Mg3Y2Si3N8 [Pm], Sn_Si defect (site 2 of 2), on 1 of 6 sublattice sites by r²SCAN0 => computed largest spacing between adjacent energy levels near the Fermi level 3.369 eV, computed ε(lowest unoccupied) − ε(highest occupied) 3.369 eV
magnesium scandium nitride (MgSc2N) [P6_3/mmc], (10-10) slab, 13.9 Å slab by r²SCAN => mean nearest-neighbour (NN) spacing 2.416 Å, vertical distance between the film's topmost and bottommost nuclei 12.65 Å, shortest nearest-neighbor distance 2.110 Å
Cu2CdSiSe4 [I-42m], N_Se defect, on 1 of 16 sublattice sites by r²SCAN => a-axis length 5.650 Å, unit-cell parameter c 10.83 Å, mean distance between the dopant and its 4 nearest neighbours 1.955 Å, per-atom volume change ΔV/V_0 -3.611 %
InSbS4 [P2/m] by LDA (remark: doubtful: the gap is so narrow that the bands may be inverted) => directionally averaged hole effective mass (harmonic mean) 0.744 m_0
ordered ReS0.5Se1.5 [P-1], two-dimensional crystal, 2 layers thick by r²SCAN+D3(BJ) => ionization potential (IP) 5.50 eV
rubidium actinium osmium oxide (Rb2AcOsO6) [Fm-3m], (110) slab, 9.2 Å slab by r²SCAN => surface energy per unit area 0.84 J m-2
Pt2B, (010) film, about 8 Å thick, with Pd for the outermost Pt by PBEsol (remark: doubtful) => density of electronic states g(E) within roughly 0.2 eV on either side of the Fermi level 0.341 states/eV per atom
CdHg3Se4 [I-42m] by HSEsol => computed band gap 0.16 eV